Zr5Rh4Cu in P4/mmm, (110) surface, 9.3 Å film by DFT (PBEsol) => electronic DOS in a window of about ±0.2 eV centered on the Fermi energy 0.836 states/eV per atom